Simulation summary

Crystal & Space group & Method & Decrease in size with the random phase approximation [%] \\
\hline
InLiMgNi & F-43m & derived from ABINIT (r²SCAN) and from the RPA on the volume (on r²SCAN's orbitals) & -0.6 \\
L21 AgAuZn2 & - & derived from VASP (r²SCAN) and from the RPA on the volume (on r²SCAN's orbitals) & -0.1 \\
Ag2Ca3P4Zn2 & P-3m1 & derived from our DFT code (r²SCAN) and from the RPA on the volume (on r²SCAN's orbitals) & -0.2 \\
SrAg8Ga4 & I4/mmm & derived from our DFT code (r²SCAN) and from the RPA on the volume (on r²SCAN's orbitals) & 0.9 \\
Ag4Al2Ca & I4/mmm & derived from our DFT code (r²SCAN) and from the RPA on the volume (on r²SCAN's orbitals) & -0.5 \\